Computed values

Crystal; Space group; System; Method; Remark; Surface energy γ [J m-2]
(0 1 0)-oriented orthorhombic ordered W₀.₆Mo₀.₄ surface; Fmmm, no. 69; 8.9 Å thick film; PET-OMat-S (machine-learned potential); -; 3.0
(112̄0)-oriented alpha-GeTe surface; R3m, no. 160; 6.2 Å thick film; PBE; doubtful: it includes the strain energy of another functional's geometry; 0.4